Relaxed structures from a DFT study of the aqueous cleavage of the Si-N bond of Si(NHSiH3)3-NH2 (a cluster model of silicon nitride) by NH2O⁻; 3 further explicit waters

They can include metastable forms and fragments. Learned potentials proposed many of the starting structures.

The reactants' complex (22 H, 5 N, 4 O and 4 Si atoms, charge -1, singlet), relaxed in B3LYP-D4 in a continuum of water:
35
pbc="F F F"
Si -2.423 -0.295 3.351
N -1.277 -1.135 2.37
Si -0.104 -0.408 1.33
N -0.111 1.272 1.722
Si -0.736 2.544 0.736
N -0.594 -0.622 -0.292
Si -2.141 -1.171 -0.805
N 1.498 -1.037 1.521
O 1.203 -0.198 -2.457
N 1.899 1.032 -2.241
O 3.306 0.703 0.099
O -0.37 0.049 -4.479
O 2.741 -2.131 -1.686
H -3.236 0.67 2.568
H -1.793 0.47 4.461
H -3.333 -1.305 3.95
H -1.293 -2.154 2.434
H 0.341 1.565 2.589
H 0.059 2.786 -0.497
H -2.13 2.271 0.305
H -0.721 3.79 1.544
H 0.095 -0.44 -1.057
H -2.22 -1.021 -2.281
H -2.402 -2.603 -0.485
H -3.253 -0.393 -0.199
H 1.66 -1.972 1.143
H 1.895 -0.997 2.461
H 2.4 1.263 -3.106
H 1.192 1.77 -2.138
H 2.832 0.865 -0.773
H 2.696 0.105 0.593
H -1.262 -0.069 -4.12
H 0.25 -0.06 -3.669
H 2.14 -1.362 -1.989
H 3.191 -1.781 -0.904

The products' complex (22 H, 5 N, 4 O and 4 Si atoms, charge -1, singlet), relaxed in B3LYP-D4 in a continuum of water:
35
pbc="F F F"
Si 1.344 -2.106 -2.104
N 1.337 -1.06 -0.749
Si -0.03 -0.693 0.288
N -0.467 -1.763 1.613
Si -1.661 -2.995 1.618
N -0.946 0.8 0.051
Si -2.595 0.954 -0.398
N 0.896 1.954 -2.384
O 1.181 0.205 1.363
N 0.666 0.883 2.518
O -1.153 -1.617 -0.749
O 0.794 3.534 1.737
O 2.495 2.148 -0.109
H 2.727 -2.107 -2.661
H 0.437 -1.679 -3.207
H 1.001 -3.525 -1.804
H 2.239 -0.664 -0.495
H 0.114 -1.728 2.448
H -1.681 -3.571 2.996
H -1.406 -4.139 0.699
H -3.04 -2.515 1.339
H -0.543 1.645 0.452
H -3.544 0.179 0.448
H -2.97 2.391 -0.28
H -2.86 0.546 -1.806
H 1.215 1.336 -3.132
H 0.157 1.46 -1.874
H -0.25 0.473 2.734
H 1.272 0.598 3.293
H -1.357 -1.231 -1.61
H 1.993 2.132 -0.971
H 1.416 3.341 1.006
H 0.681 2.623 2.138
H 0.472 2.769 -2.829
H 2.072 1.425 0.42

An intermediate (22 H, 5 N, 4 O and 4 Si atoms, charge -1, singlet), relaxed in B3LYP-D4 in a continuum of water:
35
pbc="F F F"
Si 0.886 -2.076 1.828
N 0.064 -1.439 0.461
Si -0.453 0.219 0.359
N 0.649 1.433 -0.27
Si 0.429 2.655 -1.461
N -2.046 0.709 0.875
Si -2.364 1.293 2.463
N -1.167 -0.16 -1.467
O 0.097 0.432 2.083
N 1.127 1.343 2.436
O 0.785 -1.352 -3.077
O -0.191 -3.478 -1.994
O 2.675 -0.187 -1.671
H 0.073 -2.217 3.066
H 2.149 -1.38 2.198
H 1.289 -3.466 1.451
H -0.072 -2.084 -0.319
H 1.191 1.78 0.539
H 1.584 3.587 -1.409
H -0.815 3.46 -1.282
H 0.349 2.067 -2.824
H -0.436 -0.52 -2.137
H -2.298 0.282 3.553
H -1.551 2.467 2.879
H -3.782 1.77 2.444
H -1.64 0.628 -1.918
H -1.875 -0.896 -1.404
H 0.22 -2.673 -2.476
H 0.716 1.973 3.132
H -2.836 0.674 0.235
H 0.763 -1.28 -4.042
H 0.553 -4.068 -1.807
H 1.828 0.789 2.938
H 2.091 0.363 -1.105
H 2.008 -0.649 -2.273

An intermediate (22 H, 5 N, 4 O and 4 Si atoms, charge -1, singlet), relaxed in B3LYP-D4 in a continuum of water:
35
pbc="F F F"
Si -0.29 -2.588 -1.346
N -0.089 -0.907 -1.524
Si 0.058 0.256 -0.133
N -1.685 0.8 -0.216
Si -2.707 0.473 -1.538
N -0.346 -1.043 1.09
Si -1.874 -1.115 1.848
N 2.075 -0.371 0.126
O 0.401 1.388 1.311
N 0.907 2.702 1.071
O 2.683 0.865 -2.89
O 0.736 1.48 -1.232
O 1.428 0.431 3.538
H -1.592 -3.05 -0.794
H 0.767 -3.294 -0.558
H -0.209 -3.19 -2.718
H 0.183 -0.585 -2.45
H -1.94 1.61 0.345
H -3.966 1.265 -1.352
H -2.197 0.868 -2.887
H -3.145 -0.944 -1.668
H 0.396 -1.517 1.6
H -2.337 0.103 2.578
H -3.013 -1.56 1.002
H -1.761 -2.167 2.916
H 1.924 1.107 -2.274
H 2.512 0.059 0.944
H 1.778 2.782 1.604
H 2.163 -1.384 0.234
H 1.926 1.182 3.891
H 1.017 0.772 2.687
H 2.381 0.067 -3.348
H 0.249 3.35 1.514
H 2.629 -0.111 -0.692
H 0.937 2.269 -0.679

An intermediate (22 H, 5 N, 4 O and 4 Si atoms, charge -1, singlet), relaxed in B3LYP-D4 in a continuum of water:
35
pbc="F F F"
Si -1.304 -2.966 -0.149
N -0.742 -1.406 0.234
Si 0.015 -0.044 -0.789
N -1.001 1.116 0.069
Si -2.466 0.688 0.851
N -0.538 -0.732 -2.317
Si 0.034 -0.321 -3.881
N 1.646 -0.43 -0.165
O 1.868 0.336 2.379
N 1.813 1.761 2.427
O 0.825 1.318 -1.723
O 2.298 2.941 -0.099
O -0.142 -0.837 3.807
H -0.268 -3.94 -0.622
H -1.947 -3.594 1.04
H -2.318 -2.919 -1.242
H -0.449 -1.344 1.21
H -0.86 2.11 -0.101
H -3.172 1.979 1.133
H -3.423 -0.126 0.054
H -2.339 0.031 2.184
H -1.237 -1.47 -2.303
H 1.507 -0.451 -4.051
H -0.336 1.043 -4.356
H -0.594 -1.277 -4.84
H 0.182 1.94 -2.089
H 0.571 -0.416 3.266
H 1.79 0.085 1.382
H 2.506 2.037 3.127
H 0.9 2.006 2.825
H 2.427 -0.042 -0.692
H 2.134 2.548 0.796
H 1.777 2.359 -0.71
H 1.808 -1.428 -0.033
H -0.966 -0.558 3.378

An intermediate (22 H, 5 N, 4 O and 4 Si atoms, charge -1, singlet), relaxed in B3LYP-D4 in a continuum of water:
35
pbc="F F F"
Si 2.238 1.533 -1.65
N 0.697 1.336 -0.894
Si 0.439 0.504 0.64
N 0.395 1.412 2.137
Si 1.537 1.262 3.416
N 2.169 0.006 0.836
Si 2.773 -1.591 0.763
N -1.581 1.036 0.419
O -2.826 -0.82 -1.362
N -2.483 -1.816 -0.394
O -0.061 -1.09 0.616
O -0.674 -0.535 -2.824
O -4.926 -1.547 -2.654
H 3.268 2.214 -0.819
H 2.824 0.259 -2.136
H 2.012 2.398 -2.843
H -0.015 1.986 -1.225
H -0.424 1.972 2.366
H 1.003 2.057 4.56
H 1.736 -0.127 3.908
H 2.886 1.811 3.108
H 2.875 0.723 0.989
H 4.26 -1.526 0.88
H 2.478 -2.301 -0.512
H 2.305 -2.485 1.86
H -0.978 -1.352 0.291
H -4.077 -1.263 -2.152
H -2.054 0.523 -0.354
H -3.277 -1.911 0.248
H -2.425 -2.719 -0.879
H -1.722 2.037 0.261
H -0.126 0.016 -2.231
H -1.524 -0.66 -2.287
H -2.103 0.805 1.268
H -4.617 -2.145 -3.351
